Mg-substituted Pbca Hf0.75Zr0.25O2 (antipolar orthorhombic), Mg/(all cations) = 6.25%, compensating O vacancy site fraction = 3.12%, fully relaxed, single Hf23Zr7Mg2O62 SQS | r2SCAN+rVV10 (remark: not checked against measurements) | E − E_Pca2_1 -17.3 meV per formula unit
Tb-doped monoclinic ZrO2 (P21/c) with Tb on 18.8% of cation sites and charge-compensating vacancies on 4.69% of O sites, fully relaxed, single Zr26Tb6O61 SQS | r2SCAN (remark: not checked against measurements; the polar phase is strongly distorted; a more distorted form of the stress-free polar phase is lower) | E − E_Pca2_1 -22.5 meV per formula unit